[optB88-vdW//r2SCAN+rVV10] Ru(0001) (clean surface), inhibitor layer of 1-hexene (bound by BuCHCH2 → C6H11* + ½ H2), in-plane cell area 1.57 nm² (remark: r2SCAN+rVV10 missed its lab check on layers' densities and losses): incremental reaction energy per molecule from 0 to 0.6 molecules per nm² = -1.45 eV, incremental reaction energy per molecule from 0.6 to 1.3 molecules per nm² = -1.45 eV, incremental reaction energy per molecule from 1.3 to 1.9 molecules per nm² = -1.49 eV, incremental reaction energy per molecule from 1.9 to 2.5 molecules per nm² = -1.27 eV, incremental reaction energy per molecule from 2.5 to 3.2 molecules per nm² = -0.69 eV, incremental reaction energy per molecule from 3.2 to 3.8 molecules per nm² = -1.35 eV
[r2SCAN-D4//ωB97X-D3(BJ)] the gas-phase dissociative electron attachment e⁻ + Zn(allyl)Me → Zn(allyl)⁻ + CH3 (remark: not checked against measurements): thermodynamic threshold (T = 0 K) = 1.67 eV
[scalar-relativistic ωB97M-V] an isolated pair of neutral Si and Pb atoms, lowest electronic state found, relative to the separate atoms (remark: not checked against measurements; lacks spin-orbit coupling, which matters here): E_int at R = 1 Å = 138.2 eV, E_int at R = 1.1 Å = 88.58 eV, E_int at R = 1.2 Å = 57.65 eV, E_int at R = 1.3 Å = 37.74 eV, E_int at R = 1.4 Å = 24.57 eV, E_int at R = 1.5 Å = 15.69 eV
[r2SCAN] α-quartz silica (space group P3221, #154), C–N complex (C_Si–N_O), charge -1, C1 symmetry, local vibrational mode: the 4th highest of 4, mostly of atoms other than the defect's N and C, in a phonon gap (remark: its lab check passed, but had no case like this; the structure may be metastable in r2SCAN): harmonic isotope shift ν(¹³C) − ν(¹²C) for substitution of the defect C atom = -1.8 cm^-1
[r2SCAN on r2SCAN+rVV10 geometries] bare Co(0001), reacted SiH2Cl2 (split into Cl2Si (on Co) and 2 × H (on Co)), coverage 1.19 per nm² (remark: other products may be lower): work function of the adsorbate-covered surface = 5.09 eV
[HSE06 on r2SCAN geometries] lanthanum interstitial in amorphous Ta2O5, in charge state +3, E_F = (E_VBM + E_CBM)/2, averaged over the most favourable site per cell (remark: not checked against measurements; a learned potential made the glass; the glass settled further in some cells): solution energy with a gas-phase La atom as reference = -12.01 eV
[PBEsol ΔSCF on r2SCAN+rVV10 geometries] clean monoclinic HfO2(-111) surface, F atom (in C4F5; bonded to C; F-C 1.30 Å; one of 2 alike) of reacted hexafluorobutadiene (split into C4F5 (on Hf and O) and F (on Hf)), θ = 0.76 nm⁻² (remark: its lab check passed, but had no case like this; other products may be lower): BE(F 1s) relative to E_vac of the surface prior to adsorption (single-line experimental calibration) = 693.64 eV
[HSE06-D3//r2SCAN+rVV10] oxygen adatom on the bare monoclinic ZrO2 (001) facet, θ = 0.93 nm⁻² (remark: not checked against measurements; the surface is metastable, as it has a lower form): adsorbate binding energy E_b (more negative = stronger binding) = -2.85 eV, adsorption energy per half O2 molecule consumed, free O2 as reference = -0.13 eV
[HSE06] Ge vacancy near the interface of pseudomorphic Si0.75Ge0.25 on Si(001), d_int = 3.4 Å in Si0.75Ge0.25 (interface #1), 1NN shell: 2 Ge, 2 Si (remark: one site in one model; this method missed its lab check): Fermi-contact term A_iso for Ge-73, atom of highest spin density, q = -1 = -151.1 MHz
[HSE06 on r2SCAN geometries] amorphous In-Ga oxide (In:Ga = 1:1), O atom (bonded to 3 In and 1 Ga; 3.65 Å from the defect) at interstitial H (charge -1; as H on metal; nearest metals Ga at 1.7 Å, In at 2.0 Å, Ga at 2.7 Å, In at 3.3 Å and In at 3.3 Å) (remark: such values missed their lab check; a learned potential made the glass; usually not the lowest form at this charge): C_Q(¹⁷O) = -3.23 MHz
[r2SCAN+rVV10] COS(ads) on β-Si3N4(0001), surface termination 6.0 NH2/nm² + 6.0 NH/nm², non-dissociative adsorption, θ = 0.67 nm⁻² (remark: not checked against measurements): adsorbate binding energy E_b (more negative = stronger binding) = -0.27 eV
[CCSD(T)//PBE0-D3(BJ)] gas-phase reaction CH3CHCCCH2 → CH2CHCCCH2 + H: reaction enthalpy at 298 K = 325.9 kJ/mol
[ωB97X-D3(BJ)] gaseous FeCp(SiH3)(CO), name: carbonyl(cyclopentadienyl)(silyl)iron: net Hirshfeld charge on the Fe atom = 0.10 e, charge on the Cp moiety from Hirshfeld population analysis = 0.04 e, silyl Hirshfeld charge = -0.11 e, net Hirshfeld charge on coordinated CO = -0.02 e, integrated spin density on the Fe atom (Hirshfeld partitioning) = 2.03, Hirshfeld spin density on the cyclopentadienyl ligand = 0.06
[B3LYP-D4/C-PCM] the third transition state in the aqueous cleavage of the Sn-O bond of Sn(OH)3-OGa(OH)2(H2O) (a cluster model of an oxide of In, Ga, Zn or Sn, such as IGZO or ITO) by HCl, 3 further explicit waters, etchant at 1 mol/L, its parts already together, a path on which the metal first binds the new group; at this point: Sn-O breaks: Sn–O_LG distance (LG: leaving group) = 3.359 Å, imaginary frequency magnitude = 179 cm^-1
[rev-vdW-DF2//r2SCAN+rVV10] a-Al2O3 with a surface OH coverage of 7.2 per nm², MoO2Cl2 adsorbed on a full inhibitor layer of butylphosphonic acid (bound by BuPO3H2 + OH* → PC4H10O3* + H2O; 5.4 per nm²), less one molecule per cell,, in-plane cell area 1.11 nm² (remark: not checked against measurements; includes a rearrangement of the surface; one patch of a glass that a learned potential made; the reference layer relaxed to a lower form; the slab has a lower form): molecular adsorption energy (negative if bound) = -0.90 eV
[rev-vdW-DF2] reaction Ir(cod)(Cp)* + O* → Ir(cyclo[CCHCHCHCH])(cod)* + OH* on Ir(211), cod: 1,5-cyclooctadiene: C-H bond length in the transition state (breaking bond) = 1.43 Å, d(H–O) at the transition state for the incipient bond = 1.37 Å, imaginary frequency of the transition state (magnitude, rigid slab) = 1559 cm^-1, transition-state net Bader charge of the adsorbate = -0.58 e, zero-point energy correction to the forward activation energy = -0.21 eV
[r2SCAN+rVV10//rev-vdW-DF2] the reaction TiCpCl3* → Ti(cyclo[CCHCHCHCH])Cl3* + H* on Si-terminated C49-TiSi2(021) (axes a < c < b) (remark: the same calculation in rev-vdW-DF2 missed its lab check; further bonds break past the saddle): barrier height from the adsorbed reactant to the transition state = 1.05 eV, transition-state energy referenced to the vapour-phase reactant = 0.31 eV
[r2SCAN+rVV10//rev-vdW-DF2] CH2CH* → CH2* + CH* reaction on silicon-terminated MnP-type RhSi(011) (axes b < a < c) (remark: not checked against measurements): reaction energy at infinite separation of the adsorbed species = 0.85 eV
[r2SCAN] V_O with 2 added H near the a-SiO2/a-InGaZnO4 interface, 2.2 Å into the a-InGaZnO4 from interface 1 (remark: one site in one model; the passivant doesn't stay bonded at the defect; this method missed its lab check): O–H bond length in charge state +4 = 0.982 Å, harmonic-approximation O-H stretch wavenumber ν̃ at q = +4 = 3438 cm^-1, anharmonic O-H stretch vibration wavenumber, q = +4 = 3187 cm^-1, harmonic vibrational frequency of the O-D stretch, charge +4 = 2503 cm^-1, anharmonic fundamental O–²H stretch wavenumber, charge state +4 = 2371 cm^-1
[LDA] Mg-doped antipolar orthorhombic Pbca Hf0.5Zr0.5O2 with 6.25% Mg on the cation sites and 3.12% charge-compensating O vacancies on the O sites, relaxed lattice parameters and positions (zero stress), one Hf15Zr15Mg2O62 SQS, no configurational averaging (remark: not checked against measurements): relative energy (polar Pca2_1 phase = 0) = -12.0 meV per formula unit
[HISS] diamond cubic Si (space group Fd-3m), Ge on Si's site next to a vacancy of Si, net spin 0 μB at charge +2 and 1 μB at charge +1 (remark: this method missed its lab check): charge-state transition level (+1/+2) referenced to the VBM = 0.18 eV, charge-state transition level (+1/+2) under the CBM = 1.24 eV
[PBEsol on rescaled r2SCAN geometries] hexagonal tantalum diboride (TaB2) (space group P6/mmm, #191), hydrogen trapped by the boron vacancy (remark: not checked against measurements; the real crystal is probably full of vacancies, unlike this ideal one): log₁₀ c_v for 50% H trapping at 100 °C (c_v in vacancies per host atom) = -22.0, log₁₀ c_v for 50% H trapping at 400 °C (c_v in vacancies per host atom) = -12.4, log₁₀ c_v for 50% H trapping at 800 °C (c_v in vacancies per host atom) = -7.9
[r2SCAN-D4//ωB97X-D3(BJ)] gaseous WF5(NEt2), name: (diethylamido)pentafluorotungsten (remark: not checked against measurements; the ion is at best metastable): ionization energy (adiabatic) = 8.77 eV
[rev-vdW-DF2] Al–Me-amd bond scission in Al(Me-amd)(C2H5)2* to Al(C2H5)2* + Me-amd* on the Al/Ni-terminated NiAl(110) slab, Me-amd: N,N'-dimethylacetamidinate (remark: this method missed its lab check): barrier height from the adsorbed reactant to the transition state = 0.36 eV, transition-state energy referenced to the vapour-phase reactant = -1.11 eV
[r2SCAN-D4//ωB97X-D3(BJ)] electron-induced ion-pair dissociation of gaseous IrCl(CO)2 into CO⁺ and IrCl(CO)⁻ (remark: not checked against measurements): thermodynamic threshold (T = 0 K) = 13.49 eV
[PBEsol] Pca2₁ ZrO2 with 6.25% Gd on cation sites, compensated by vacancies on 1.56% of O sites, (001)-oriented film at -3% epitaxial strain, biaxial, one Zr30Gd2O63 special quasirandom structure, uniform switching through the Pbcm phase, oxygen ions passing through the cation planes (remark: not checked against measurements): polarization switching barrier = 111.4 meV per formula unit, E_reversed − E_initial (dopants fixed in place) = 17.3 meV per formula unit, P_s = ΔP/2 along the c axis = 69.6 μC cm⁻²
[LC-ωPBE-D3(BJ)/SMD//B3LYP-D4] Si–O bond cleavage in Si(OSiH3)(OH)2-OSiH3 (a cluster model of SiO2) by HF in aqueous solution, no further explicit waters, etchant at 1 mol/L, an alternative to the lowest path found, associative path (remark: this method missed its lab check): largest free energy barrier at 25 °C measured from the reactants or any preceding minimum = 101.9 kJ/mol
[LAK on r2SCAN geometries] amorphous In-Ga-Zn-O (In:Ga:Zn = 3:2:1), In atom (bonded to 5 O; 3.75 Å from the defect) at an O vacancy (charge 0; the missing O was bonded to 3 In and 1 Ga; nearest metals In at 1.4 Å, Ga at 2.1 Å, In at 2.3 Å, In at 2.6 Å and Zn at 3.3 Å) (remark: such values missed their lab check, which had only other elements; a learned potential made the glass; it may ionize in a larger cell): nuclear quadrupole interaction constant C_Q(¹¹⁵In) = -264 MHz
[harmonic transition-state theory on r2SCAN+rVV10//rev-vdW-DF2] the reaction EtCpH* → (EtCp)* + H* on Al/Ir-terminated IrAl(110), EtCpH: 1-ethylcyclopentadiene (remark: the same calculation in rev-vdW-DF2 missed its lab check on barriers): decadic logarithm of the forward rate coefficient in s⁻¹ at 200 °C = 3.6, decadic logarithm of the forward rate coefficient in s⁻¹ at 300 °C = 5.3, decadic logarithm of the forward rate coefficient in s⁻¹ at 400 °C = 6.5, log10(k_rev/s⁻¹) at 300 °C, per site at unit coverages = 3.5, log10 of the probability of reaction per surface impingement from the gas at 300 °C = 0.0
[PBE0-D3(BJ)] gas-phase reaction [Cu(NEtMe)]2 → 2 Cu(NEtMe) (remark: not checked against measurements): 298 K dissociation enthalpy = 245.2 kJ/mol, reaction entropy at a temperature of 298 K and a pressure of 1 bar = 211 J/(mol K)
[PBEsol] clean Si0.5Ge0.5(001)-2×1, band of the symmetric Ge-H stretch of GeH3 bonded to Si (one mode per cell) at the reacting site after the step GeH4(g) → GeH3* + H* (at the two atoms of one dimer (bare Si and bare Si)), 2.5 nm² per periodic cell (remark: the product may have lower forms): vibrational frequency in the harmonic approximation = 2060 cm^-1
[rev-vdW-DF2] bare W(110), ordered monolayer of the alkyne C20H38 (R-C≡CH → RCC* + ½ H2, R = octadecyl), 3.54 molecules per nm², 1 per cell (remark: this kind of calculation missed its lab check; such tilts were far too large): tail tilt angle θ from the surface normal = 50 °